DFT results

crystal  symmetry  system  method  remark  result
Pt2Pd3Sb(131)  Cmmm  -  r²SCAN  -  oxygen adsorption energy calculated with the r²SCAN functional 1.39 eV; OOH adsorption energy using the regularized-restored SCAN (r²SCAN) functional 3.74 eV; r²SCAN adsorption energy difference ΔE_O − ΔE_OOH -2.35 eV
ordered ZnSiAs0.5P1.5  C2  -  the study of doping limits (r2SCAN, against HSE06's band edges)  -  VBM-referenced Fermi energy at the hole-doping limit -0.09 eV; depth of the n-type pinning level below the bottom of the conduction band 0.128 eV
Ga9Ni13  C2/m  -  r²SCAN  -  magnetic moment 0.00 μB per atom
B2 YRh  Pm-3m  dilute Cr solute  r²SCAN  -  solution energy of Cr on the Y site 0.84 eV; enthalpy of solution of Cr substituting for Y at the solubility limit 0.84 eV; ΔV per Cr-for-Y substitution -11.8 Å³; Cr–vacancy binding energy for Cr on the Y site 0.15 eV
CuAu-ordered InAgSe2(001)  -  -  r²SCAN  may be polar  surface energy γ 0.91 J m⁻²
MgCd24Be7O32  Cm  -  HSE  -  computed energy gap including spin-orbit interaction 1.86 eV; calculated density 6.39 g/cm^3; decomposition energy (negative if stable) 74 meV atom⁻¹
Ruddlesden–Popper Ru3Sr4O10(100)  Cmce  -  r²SCAN  -  electron work function 2.00 eV
Sc3SiS2(103)  Immm  -  r²SCAN  -  r2SCAN E_ads(NH3, molecular) -0.94 eV
GaPtZr4(103)  I422  -  r²SCAN  -  surface energy γ 1.87 J m⁻²
CuPt6Mg(110)  Fm-3m  -  r²SCAN  -  surface energy γ 1.84 J m⁻²
Ca3NiTi8F40  P1  -  GGA-PBEsol  -  enthalpy of formation -3.38 eV per atom
In2K2Sb3  P2_1/c  -  r2SCAN+rVV10  -  elongation of the Wulff polyhedron 1.07; flatness of the Wulff polyhedron 1.431; fractional area of the dominant set of symmetry-equivalent faces on the Wulff polyhedron 28 %; ⟨γ⟩_Wulff 0.43 J m⁻²; 5 nm particle formation energy -0.362 eV per atom; Wulff shape sphericity Ψ 0.90